When CdSiN2 (Pna21, #33) is calculated with perturbation theory (r²SCAN), the electronic dielectric constant supplied to AMSET is 5.3.
We ran perturbation theory (r²SCAN) on HgZn4Se5 (R3m, #160) and found that its electronic dielectric constant supplied to AMSET is 7.3.
We ran perturbation theory (r²SCAN) on SrCaSi (Pnma, #62) and found that its electronic dielectric constant supplied to AMSET is 12.2.
We ran perturbation theory (r²SCAN) on Al2Se3 (dialuminum triselenide) (Cc, #9) and found that its electronic dielectric constant supplied to AMSET is 5.3.
When Ag2CdGeSe4 (I-4) (temperature: 600, bands: hse06, carriers: electrons, doping: 19) is calculated with perturbation theory (r²SCAN), the electronic dielectric constant supplied to AMSET is 8.5.
We ran perturbation theory (r²SCAN) on CaCd2Te3 (Cc, #9) and found that its electronic dielectric constant supplied to AMSET is 5.9.
We ran perturbation theory (r²SCAN) on Cu2GaAlTe4 (I-4, #82) (temperature: 600, bands: hse06, carriers: electrons, doping: 19) and found that its electronic dielectric constant supplied to AMSET is 10.0.
We ran perturbation theory (r²SCAN) on kochkarite (PbBi4Te7) (P-3m1, #164) and found that its electronic dielectric constant supplied to AMSET is 24.2.
When Cd2ZnSe2S (Cmc21, #36) is calculated with perturbation theory (r²SCAN), the electronic dielectric constant supplied to AMSET is 6.1.
When RbSn3As3 (Pnma, #62) is calculated with perturbation theory (r²SCAN), the electronic dielectric constant supplied to AMSET is 11.3.
When YNbNi2Sn2 (R3m) is calculated with perturbation theory (r²SCAN), the electronic dielectric constant supplied to AMSET is 21.6.
We ran perturbation theory (r²SCAN) on RbPSe3 (P3121, #152) and found that its electronic dielectric constant supplied to AMSET is 5.1.
When Rb2Sn2O3 (R-3m, #166) is calculated with perturbation theory (r²SCAN), the electronic dielectric constant supplied to AMSET is 4.4.
We ran perturbation theory (r²SCAN) on Bi4GeTe7 (P-3m1, #164) and found that its electronic dielectric constant supplied to AMSET is 27.2.
We ran perturbation theory (r²SCAN) on ZnSiAs2 (P-4m2) and found that its electronic dielectric constant supplied to AMSET is 11.5.